Computed values

[PBE0-D3(BJ)] gaseous Al(N(CH3)2)2Cl: d(Al-N), central atom to ligand = 1.766 angstrom, d(Al-Cl), central atom to ligand = 2.104 angstrom, Knizia IAO charge on the central Al atom = 1.14 e, net Bader charge on the Al center = 2.42 e
[LAK ΔSCF on r2SCAN geometries] amorphous indium gallium oxide with an atomic In:Ga ratio of 1:1, In atom (neighbours O at 2.14, 2.16, 2.22, 2.22 and 2.32 Å; H at 1.87 Å; nearest metal In at 3.17 Å; 1.87 Å from the defect) at interstitial H (charge -1; as H on metal; nearest metals In at 1.9 Å, In at 2.3 Å, In at 2.7 Å, In at 3.2 Å and Ga at 3.4 Å) (remark: not checked against measurements; a learned potential made the glass; usually not the lowest form at this charge; without the cell's charged background, about 0.2 eV higher per unit of positive charge): In 3d BE shift vs. mean In BE of the defect-free film = 0.00 eV
[HISS] O-vacancy defect near the interface of an amorphous Al2O3 film on amorphous InGa3Zn2O8, distance to interface 2 = 1.9 Å, in a-Al2O3, Al coordination number 2 (remark: one site in one model; shallow levels aren't counted; a lower structure may be missing): charge state stable throughout the band gap of amorphous InGa3Zn2O8 = 2 e
[harmonic transition-state theory on rev-vdW-DF2] the reaction Rh(CH2CHCH2)3* + O* → Rh(CH2CHCH2)2(CH2CHCH)* + OH* on Rh(211) (remark: this method missed its lab check on barriers): log10 of the forward reaction rate per site in s⁻¹ at unit coverages and 200 °C = -0.6, log10 of the forward reaction rate per site in s⁻¹ at unit coverages and 300 °C = 1.7, log10 of the forward reaction rate per site in s⁻¹ at unit coverages and 400 °C = 3.3, log10 of the backward rate constant in site⁻¹ s⁻¹ at 300 °C and unit coverages = -4.2
[r2SCAN meta-GGA] Si, interstitial Be atom, spin state with total moment 1 μB for defect charge +1 and 0 μB for defect charge 0, metastable form of the defect at charge 0: generalized coordinate change ΔQ, charge states +1/0 = 0.67 amu^½ Å, largest atomic displacement between the +1 and 0 charge states = 0.03 angstrom
[transition-state theory on optB88-vdW//r2SCAN+rVV10] bare Ru(0001), pentakis(dimethylamido)tantalum adsorbed on a full inhibitor layer of aniline (bound by aniline → C6H6N* + ½ H2; 1.9 per nm²), 1.57 nm² cell, gas at 10 Pa (remark: not checked against measurements; with estimated vibrations): base-10 logarithm of the equilibrium fractional coverage of the intact adsorbate at 250 °C, without reactions = -4.8
[rev-vdW-DF2] CH3C(CH3)N(ads) on NiSi(111) with Ni/Si termination (remark: this method missed its lab check): ΔE_form with CH4, NH3 and H2 gases as the energy reference = 1.58 eV
[transition-state theory on r2SCAN+rVV10] single Au adatom at a close-packed step on vicinal Cu(100) (remark: this method missed its lab check on barriers; the prefactor is assumed, and may be tenfold off): Γ_ex per path for step descent at 25 °C = 1.7 s⁻¹, Γ_ex per path for step descent at 100 °C = 460 s⁻¹, Γ_ex per path for step descent at 250 °C = 270000 s⁻¹, Γ_ex per path for step descent at 400 °C = 9.2e+06 s⁻¹
[HSE06 hybrid DFT] an O vacancy with added 2 F near the interface of amorphous SiO2 on amorphous InGaZnO4, 6.4 Å into the amorphous InGaZnO4 from interface 1 (remark: one site in one model; not checked against measurements): total energy gain from adding 2 free F atoms, charge state 0 throughout = 9.28 eV
[PBE0-D3(BJ)/SMD//B3LYP-D4] Si–N scission by H3PO4(aq) at Si(OH)2-NH in cyclo-Si(OH)2NH(SiH2NH) (Si3N4 cluster model), 3 added explicit waters, c(etchant) = 1 mol/L, along the associative path (remark: this method missed its lab check; no saddle was found, so a constrained structure stands in for it): ΔG_TS1 vs. isolated reactants (Si–O bond making plus 3 H transfers, T = 25 °C) = 3.7 kJ/mol
[DFT-LDA] polar orthorhombic (Pca21) Hf0.5Zr0.5O2 with Zn on 3.12% of the cation sites and compensating vacancies on 1.56% of the O sites, (111) film at 0% biaxial strain, one quasi-random Zr16Hf15ZnO63 cell, single domain, axis 1 the long one and 3 along the polarization as counted from fluorite (remark: not checked against measurements): C11 = 385 GPa, C22 = 387 GPa, C33 = 381 GPa, C23 = 133 GPa, C13 = 126 GPa, C12 = 155 GPa
[rev-vdW-DF2] hydroxylated (-111) surface of monoclinic HfO2 with 2.3 terminal OH/nm² and 2.3 bridging OH/nm², band of the antisymmetric N-C stretch of CH3 bonded to N (mixed with the rock of CH3 bonded to N; skeletal bend at Si bonded to two C, N and O; one mode per cell) at the reacting site after the step O-H* + SiMe2(NMe2)2 → O-SiMe2(NMe2)* + HNMe2, simulation cell of 1.3 nm² (remark: the product may have lower forms): mean length of the bonds involved in the stretch = 1.491 angstrom
[LAK on r2SCAN geometries] amorphous In-Ga-Zn oxide (In:Ga:Zn = 2:1:2), O atom (neighbours Zn at 1.88 Å (which has 4 O), Zn at 2.01 Å (4 O), In at 2.16 Å (4 O), In at 2.21 Å (5 O); 3.21 Å from the defect) at an O vacancy (charge +1; the missing O was bonded to 1 In, 1 Ga and 1 Zn; nearest metals In at 2.1 Å, Zn at 2.2 Å, Ga at 2.5 Å, Zn at 3.4 Å and Zn at 3.5 Å) (remark: not checked against measurements; a learned potential made the glass; it may ionize in a larger cell; this form is never the stable one in HSE06): ¹⁷O isotropic hyperfine coupling constant = -70.7 MHz, ¹⁷O hyperfine principal value (smallest in magnitude) = -62.0 MHz, intermediate-magnitude principal component of the oxygen-17 hyperfine interaction = -62.3 MHz, ¹⁷O hyperfine principal value (largest in magnitude) = -87.9 MHz
[r2SCAN + transition-state theory with r2SCAN vibrations] the Al vacancy on Al-terminated D022 Al3Ta(101), ideal cut, lowest-energy termination (remark: this method missed its lab check on pure metals' adatoms; this ideal face wouldn't be stable in equilibrium): log10 D_defect (cm²/s) at 300 °C, ∥ [010] = -9.3, base-10 logarithm of the surface mass-transport coefficient δD in cm³ s⁻¹ in the [010] direction at 100 °C, stoichiometric material = -25.5, base-10 logarithm of the surface mass-transport coefficient δD in cm³ s⁻¹ in the [010] direction at 300 °C, stoichiometric material = -20.4, base-10 logarithm of the surface mass-transport coefficient δD in cm³ s⁻¹ in the [010] direction at 400 °C, stoichiometric material = -19.0
[r2SCAN with semicore states] amorphous 3:1:2 indium-gallium-zinc oxide, Zn atom (bonded to 5 O at 1.98 to 2.23 Å), quenched sample no. 3, free of defects (remark: such values missed their lab check; a learned potential made the glass): ⁶⁷Zn quadrupole coupling constant (C_Q) = 13.5 MHz
[r2SCAN+rVV10] freestanding ZrO2 membrane with (101) faces and 3 cation layers, derived from the tetragonal P42/nmc polymorph, clean slab, indexed to a 3.6 × 3.6 × 5.2 Å bulk cell (remark: not checked against measurements; the k-mesh can miss a band edge): ionisation potential averaged over the two faces = 7.16 eV, mean of the top- and bottom-surface EAs = 2.90 eV, theoretical band-gap energy (counting any surface states) = 4.26 eV
[ωB97M-V//ωB97X-D3(BJ)] gaseous CaBr, name: calcium monobromide: Ca 4s character of the orbital vacated on vertical ionization = 84 %, ionized-orbital character not attributable to occupied free-atom shells (vertical ionization) = 10 %, root-mean-square orbital radius r_rms of the electron removed by vertical ionization = 2.2 angstrom
[ωB97M-V//ωB97X-D3(BJ)] gas-phase dissociative ionization e⁻ + ZnMe(NHMe) → ZnMe + NHMe⁺ (rearranged) + 2 e⁻ (remark: not checked against measurements): 0 K thermochemical limit for the reaction = 9.19 eV
[r2SCAN meta-GGA] InGaZnO4 (amorphous, quench rate = 270 K/ps), Ga atom (neighbours O at 1.85, 1.87 and 1.93 Å; H at 1.57 Å; nearest metal Zn at 3.00 Å; 1.57 Å from the defect) at an O vacancy holding one H (charge -1; as H on metal; the missing O was bonded to 2 In, 1 Ga and 1 Zn; nearest metals In at 1.9 Å, Ga at 1.9 Å, Zn at 2.0 Å, In at 2.7 Å and Ga at 3.6 Å) (remark: such values missed their lab check; a learned potential made the glass; it may ionize in a larger cell; metals trap two of the electrons, and in HSE06 such forms are almost never as stable as charge +1): ⁷¹Ga QCC (C_Q) = 21.6 MHz, EFG asymmetry parameter η = 0.86
[LAK on r2SCAN geometries] amorphous 4:1:1 indium-gallium-zinc oxide, In atom (bonded to 5 O; to 6 O without the defect; 2.49 Å from the defect) at an O vacancy holding two H (charge 0; as two H on metals; the missing O was bonded to 2 In, 1 Ga and 1 Zn; nearest metals Ga at 2.0 Å, In at 2.4 Å, Zn at 2.4 Å, In at 2.5 Å and In at 3.2 Å) (remark: such values missed their lab check, which had only other elements; a learned potential made the glass): ¹¹⁵In quadrupolar coupling constant C_Q = 255 MHz
[DD-RSH-CAM] cristobalite-like GeSe2 in I-42d, As on Ge's site: nearest-neighbour distance d_NN of As (neighbour: Se), charge +1 = 2.33 angstrom, arsenic displacement from the lattice site in the +1 charge state = 0.01 angstrom, nearest-neighbour distance d_NN of As (neighbour: Se), charge 0 = 2.39 angstrom, arsenic displacement from the lattice site in the 0 charge state = 0.18 angstrom, nearest-neighbour distance d_NN of As (neighbour: Se), charge -1 = 2.43 angstrom, arsenic displacement from the lattice site in the -1 charge state = 0.47 angstrom
[r2SCAN with half a core hole] amorphous 1:1:2 indium-gallium-zinc oxide, O atom (neighbours Ga at 1.86 Å (which has 4 O), Zn at 1.96 Å (4 O), In at 2.08 Å (6 O)), defect-free melt-quenched model 4, after rearrangement to a lower-energy configuration, 1 eV broadening, energies calibrated against the measured peak of ZnO (remark: not checked against measurements; a learned potential made the glass): oxygen K-edge photoabsorption cross section at peak 1 of 2 = 1.11 Mb, O K-edge XANES peak height (absolute cross section, 2nd of 2 peaks) = 0.67 Mb
[r2SCAN meta-GGA] amorphous 2:1:1 indium-gallium-zinc oxide, In atom (bonded to 5 O and 1 H; to 6 O without the defect; 2.26 Å from the defect) at an O vacancy holding two H (charge +2; as one H on metal and a hydroxyl; the missing O was bonded to 4 In; nearest metals In at 2.0 Å, In at 2.3 Å, In at 2.4 Å, In at 2.7 Å and In at 3.6 Å) (remark: not checked against measurements; a learned potential made the glass; without the cell's charged background, about 0.2 eV higher per unit of positive charge; with the core hole its sign may differ): initial-state In 1s core-level shift (CLS) from the mean In binding energy in the defect-free film = 0.57 eV, In 1s binding energy shift in the initial-state approximation, relative to the same atom without the defect = 0.40 eV
[r2SCAN on r2SCAN+rVV10 geometries] hydroxylated β-Ga2O3(010) at a terminal OH coverage of 5.8 nm⁻² and a bridging OH coverage of 5.8 nm⁻², surface Ga atom (bonded to 5 O; 1.9 Å below the surface's top heavy atom; one of 4 alike): ground-state Bader charge of Ga = 1.95 e, Bader charge of Ga with the core hole (hole charge included) = 2.35 e, highest minus lowest initial-state Ga 2p3/2 core-level shift (CLS) among like atoms = 0.26 eV